Crystal  Symmetry  System  Theory  Remark  Relative energy taking the P-3m1 atomic ordering with 29% unlike-species pairs as zero [meV atom⁻¹]
Sc2Ge2Te5  P-3m1  P-3m1 order with 14% unlike pairs  LAK  doubtful: it includes the strain energy of another functional's geometry  -32.86